compound & symmetry & case & functional & remark & result & expt. \\
\hline
intermetallic Sc$_{2}$RhZn & Fm$\bar{3}$m & - & PBEsol & - & density of states within about 0.2 eV of the Fermi level 0.605 states/eV per atom; mean Fermi velocity 5.391 10⁵ m/s; shear modulus (Hill average) 39.73 GPa; Young's modulus (Hill average) 106.9 GPa; elastic constant C11 157.1 GPa; elastic constant C12 94.48 GPa & - \\
LiIO$_{3}$(10$\bar{1}$0) & P6$_{3}$ & film 4.7 angstroms in thickness & HSE06@PBE & - & ionization potential 7.36 eV & - \\
Zr2Co2Sn & Cmmm & (110) surface, 3.7 Å film & HSE06 & doubtful & density of states within about 0.2 eV of the Fermi level 0.587 states/eV per atom & - \\
ordered Hf$_{0.5}$Zr$_{0.5}$Ge & R$\bar{3}$m & neutral Ge-site vacancy ($\mathrm{V_{Ge}}$), 52-atom cell, chemical potentials of the pure elements & SCAN+rVV10 & doubtful: it includes the strain energy of another functional's geometry & defect formation energy 2.78 eV & - \\
tantalum telluride (Ta$_{5}$Te$_{2}$) & I4/mmm & 2D sheet, 1-layer slab & r2SCAN+D3(BJ) & - & density of states within about 0.2 eV of the Fermi level 0.598 states/eV per atom & - \\
ordered CaIn$_{0.5}$Ga$_{0.5}$N & P4mm & neutral antisite Ga on the N sublattice ($\mathrm{Ga_{N}}$) (next to 1 Ga), calculated in a cell of 24 atoms & r2SCAN & - & mean outward shift of the defect site's first shell of neighbours 0.507 Å; largest shift of a host atom 0.507 Å & - \\
AgCd2GaS4 & Pmn21 & C substituting for S (site 1 of 3), 1 in 16 & evGW0@r2SCAN & doubtful & theoretical widest gap near the Fermi level 1.014 eV & undoped AgCd2GaS4 (orthorhombic, Pmn21): optical gap = 2.15 eV (300 K) \\
scandium silicide (Sc$_{2}$Si$_{3}$) & Fdd2 & Zr substitutional on Sc ($\mathrm{Zr_{Sc}}$), 1 in every 12 substituted & rev-vdW-DF2 & doubtful: it includes the strain energy of another functional's geometry & substitution energy -0.09 eV & - \\
Zr2Fe3Ge & P63/mmc & neutral Zr vacancy, 36-atom cell, from the pure elements & MACE-MPA-0 (machine-learned potential) & - & defect formation energy 2.57 eV & - \\
Ta2Nb & I4/mmm & (100) surface, 11.5 Å film & TASK & - & work function 3.00 eV & - \\
intermetallic Pt$_{4}$PdZn$_{5}$ & P4/mmm & - & MVS & - & density of states within about 0.2 eV of the Fermi level 0.213 states/eV per atom & - \\
lead tin sulfide (Pb$_{4}$SnS$_{5}$) & I4/m & (100) surface plane, film 4.6 angstroms in thickness & HISS+SOC & - & electron affinity 4.05 eV & - \\
ordered GaP$_{0.4}$As$_{0.2}$Sb$_{0.4}$(010) & Imm2 & film 8.1 angstroms in thickness & HISS & doubtful: it includes the strain energy of another functional's geometry & surface energy 0.68 J/m² & - \\
intermetallic Mg$_{2}$AgGa$_{8}$ & P4/mmm & neutral antisite Ga on the Mg sublattice ($\mathrm{Ga_{Mg}}$), calculated in a cell of 33 atoms & r2SCAN & - & density of states within about 0.4 eV of the Fermi level 0.350 states/eV per atom & - \\
magnesium scandium sulfide (MgScS$_{2}$) & R$\bar{3}$m & neutral Mg-site vacancy ($\mathrm{V_{Mg}}$), calculated in a cell of 28 atoms & r2SCAN & - & mean outward shift of the defect site's first shell of neighbours 0.080 Å; largest shift of a host atom 0.081 Å & - \\
CrAlSe3 & Cmc21 & - & PBEsol+DMFT & - & largest lasting moment of a d shell in the paramagnet 3.258 μB; largest instantaneous moment of a d shell 3.453 μB & - \\
tungsten molybdenum oxide (WMo$_{2}$O$_{6}$) & P4$_{2}$/mnm & (001) surface plane, film 16.2 angstroms in thickness & HSE06 & doubtful: it includes the strain energy of another functional's geometry & surface energy 0.88 J/m² & - \\
scheelite-type ZrSiO$_{4}$ & - & Sb substitutional on Si ($\mathrm{Sb_{Si}}$), 1 in every 8 substituted & GAM & - & theoretical widest gap near the Fermi level 2.329 eV; theoretical gap between filled and empty levels 0.179 eV & undoped ZrSiO4 (amorphous): band gap = 6.0 eV \\
lanthanum gold germanide (La$_{2}$AuGe) & P4/mmm & neutral Ge-site vacancy ($\mathrm{V_{Ge}}$), calculated in a cell of 32 atoms & BLYP & - & density of states within about 0.4 eV of the Fermi level 0.906 states/eV per atom & - \\
CaMgGe & P31m & neutral Mg vacancy, 27-atom cell, from the pure elements & r2SCAN+rVV10 & - & defect formation energy 1.74 eV & - \\
ordered In$_{0.5}$GaAl$_{0.5}$NP & P1 & - & LDA & - & theoretical band gap 0.00 eV & - \\
SnTeS$_{4}$ & - & neutral Sn-site vacancy ($\mathrm{V_{Sn}}$) in a sheet, calculated in a cell of 36 atoms & HSE06 & - & theoretical widest gap near the Fermi level 0.819 eV & - \\
KLaTa2O6 & Fm-3m & Sr substituting for K, 1 in 4 & LDA & - & density of states within about 0.4 eV of the Fermi level 0.315 states/eV per atom & - \\
RhPd5 & P4/mmm & - & HSE06 & doubtful: it includes the strain energy of another functional's geometry & energy of formation 0.03 eV per atom & - \\
InAlPSb & P3m1 & (11-20) surface, 4.2 Å film & r2SCAN & - & surface energy 0.42 J/m² & - \\
NbW & Cmmm & (010) surface, 6.8 Å film & HSE06 & - & work function 4.83 eV & - \\
delta-WC & - & Mg substitutional on W ($\mathrm{Mg_{W}}$), 4.17% Mg doping & HSE06 & - & density of states within about 0.4 eV of the Fermi level 0.167 states/eV per atom & - \\
D019 WIr$_{3}$ & - & Lu substitutional on W ($\mathrm{Lu_{W}}$), 1 in every 6 substituted & r2SCAN & - & substitution energy -1.36 eV & - \\
nickel germanide (Ni$_{5}$Ge$_{3}$) & P6$_{3}$/mcm & Sb substitutional on Ge ($\mathrm{Sb_{Ge}}$), 1 in every 12 substituted & HISS & - & density of states within about 0.4 eV of the Fermi level 0.221 states/eV per atom & - \\
zirconium silicide (Zr$_{2}$Si) & I4/mcm & Re substitutional on Si ($\mathrm{Re_{Si}}$), 25% Re doping & PBEsol & - & density of states within about 0.4 eV of the Fermi level 0.869 states/eV per atom & - \\
ordered In$_{0.75}$Ga$_{0.25}$P$_{0.5}$As$_{0.5}$ & P$\bar{4}$m2 & neutral antisite Ga on the As sublattice ($\mathrm{Ga_{As}}$) (site 3 of 3), calculated in a cell of 32 atoms & LDA & doubtful & net spin moment of the cell 0.000 μB & - \\
Zr2TiGeO8 & C222 & neutral Zr-on-Ti antisite, 48-atom cell & r2SCAN & - & mean outward shift of the defect site's first shell of neighbours 0.096 Å; largest shift of a host atom 0.121 Å & - \\